Within LAK, orthorhombic hafnium rhodium germanide HfRhGe (#62) (r2SCAN-relaxed structure, b < a < c) is found to have a ballistic conductance per area (across the (111) plane) of 0.453 ×10¹⁵ S/m².